Simulation summary

At the LDA level, the (110) orthorhombic intermetallic WCu surface [Cmme] (t_film = 10.2 Å) shows an average nearest-neighbour interatomic distance of 2.469 angstrom, a slab thickness between the outermost nuclei of 8.593 angstrom and a shortest interatomic distance of 2.421 angstrom. According to r2SCAN+rVV10, an atomically thin sheet of orthorhombic PdS2 [Pbca] (1L) has an average nearest-neighbour interatomic distance of 2.165 angstrom, a thickness t measured between outermost atomic centres of 1.295 angstrom, a lattice parameter a of 5.404 angstrom and a lattice constant b of 5.521 angstrom. At the PBEsol level, a (11-20) film of CoPd (about 8 Å thick, with Cu for the outermost Pd) shows an average nearest-neighbour interatomic distance of 2.377 angstrom, a thickness t measured between outermost atomic centres of 6.458 angstrom and a nearest-neighbor distance between a substituted site and the rest of the film of 2.470 angstrom. At the PBE level, t-HfO2 (remark: doubtful) shows an average nearest-neighbour interatomic distance of 2.081 angstrom and a shortest interatomic distance of 2.081 angstrom. According to PBEsol, the (100) tetragonal In2BAlN4 surface [I-4] (t_film = 6.8 Å) has an average nearest-neighbour interatomic distance of 1.675 angstrom, a slab thickness between the outermost nuclei of 5.933 angstrom and a shortest interatomic distance of 1.355 angstrom. At the PBE level, the (101) surface of L10 NiFe [P4/mmm] (8.2 Å film) shows an average nearest-neighbour interatomic distance of 2.476 angstrom, a slab thickness between the outermost nuclei of 6.146 angstrom and a shortest interatomic distance of 2.471 angstrom. At the PBEsol level, the (100) monoclinic calcium cadmium fluoride CaCdF4 surface [C2/m] (t_film = 18.7 Å) shows an average nearest-neighbour interatomic distance of 2.328 angstrom, a slab thickness between the outermost nuclei of 17.17 angstrom and a shortest interatomic distance of 2.303 angstrom. At the PBEsol level, the (11-20) rhombohedral WSiC2 surface [R3m] (t_film = 6.2 Å) shows an average nearest-neighbour interatomic distance of 1.876 angstrom, a slab thickness between the outermost nuclei of 4.877 angstrom and a shortest interatomic distance of 1.799 angstrom. According to PBEsol, the (110) CsCl-type CuY surface (t_film = 12.1 Å) has an average nearest-neighbour interatomic distance of 2.859 angstrom, a slab thickness between the outermost nuclei of 9.774 angstrom and a shortest interatomic distance of 2.794 angstrom. At the PBE level, the (11-20) δ-WN surface [P-6m2] (t_film = 7.2 Å) shows an average nearest-neighbour interatomic distance of 2.141 angstrom, a slab thickness between the outermost nuclei of 5.603 angstrom and a shortest interatomic distance of 2.103 angstrom. According to PBE, the (11-20) rhombohedral cadmium indium aluminum oxide CdInAlO4 surface [R3m] (t_film = 8.4 Å) has an average nearest-neighbour interatomic distance of 1.987 angstrom, a slab thickness between the outermost nuclei of 7.388 angstrom and a shortest interatomic distance of 1.790 angstrom. According to PBE, the (11-20) surface of MgZrN2 [R-3m] (9.7 Å film) has an average nearest-neighbour interatomic distance of 2.111 angstrom, a slab thickness between the outermost nuclei of 7.885 angstrom and a shortest interatomic distance of 2.073 angstrom. At the r2SCAN level, the (010) monoclinic ordered In0.8Ga0.2As0.4Sb0.6 surface [Cm] (t_film = 6.7 Å) shows an average nearest-neighbour interatomic distance of 2.650 angstrom, a slab thickness between the outermost nuclei of 5.207 angstrom and a shortest interatomic distance of 2.435 angstrom. At the PBE level, the (100) surface of TiNbO4 [I-4m2] (3.9 Å film) shows an average nearest-neighbour interatomic distance of 1.884 angstrom, a slab thickness between the outermost nuclei of 2.345 angstrom and a shortest interatomic distance of 1.801 angstrom. At the PBE level, the (11-20) trigonal intermetallic Co2Pd surface [P-3m1] (t_film = 5.3 Å) shows an average nearest-neighbour interatomic distance of 2.416 angstrom, a slab thickness between the outermost nuclei of 4.209 angstrom and a shortest interatomic distance of 2.329 angstrom. According to PBEsol, the (010) orthorhombic intermetallic In2Ga surface [Fmmm] (t_film = 4.8 Å) has an average nearest-neighbour interatomic distance of 3.007 angstrom, a slab thickness between the outermost nuclei of 2.470 angstrom and a shortest interatomic distance of 3.007 angstrom. According to PBE+D3(BJ), a sheet of MoVS4 [Pmma] (1 layer) has an average nearest-neighbour interatomic distance of 2.357 angstrom, a thickness t measured between outermost atomic centres of 3.070 angstrom, a lattice parameter a of 3.149 angstrom and a lattice constant b of 5.469 angstrom. According to PBE, the (100) surface of ScZr3Si4 [Imm2] (5.7 Å film) has an average nearest-neighbour interatomic distance of 2.563 angstrom, a slab thickness between the outermost nuclei of 4.036 angstrom and a shortest interatomic distance of 2.388 angstrom. At the r2SCAN level, the (110) antifluorite K2O surface (t_film = 9.0 Å) shows an average nearest-neighbour interatomic distance of 2.647 angstrom, a slab thickness between the outermost nuclei of 6.825 angstrom and a shortest interatomic distance of 2.591 angstrom. At the PBE level, the (11-20) rhombohedral intermetallic PdAu surface [R-3m] (t_film = 10.1 Å) shows an average nearest-neighbour interatomic distance of 2.789 angstrom, a slab thickness between the outermost nuclei of 8.546 angstrom and a shortest interatomic distance of 2.742 angstrom. At the PBEsol level, the (0001) rhombohedral indium copper oxide InCu3O2 surface [R-3m] (t_film = 9.7 Å) shows an average nearest-neighbour interatomic distance of 1.917 angstrom, a slab thickness between the outermost nuclei of 7.863 angstrom and a shortest interatomic distance of 1.815 angstrom. At the PBE level, the (100) surface of MnP-type PtGe [Pnma] (8.7 Å film) shows an average nearest-neighbour interatomic distance of 2.502 angstrom, a slab thickness between the outermost nuclei of 7.883 angstrom and a shortest interatomic distance of 2.468 angstrom. At the PBEsol level, the (010) surface of TiNbMo2 [Imm2] (6.6 Å film) shows an average nearest-neighbour interatomic distance of 2.640 angstrom, a slab thickness between the outermost nuclei of 4.360 angstrom and a shortest interatomic distance of 2.581 angstrom. According to PBE, the (11-20) rhombohedral ordered Ga0.4Al0.6As0.8Sb0.2 surface [R3m] (t_film = 4.1 Å) has an average nearest-neighbour interatomic distance of 2.447 angstrom, a slab thickness between the outermost nuclei of 3.037 angstrom and a shortest interatomic distance of 2.413 angstrom.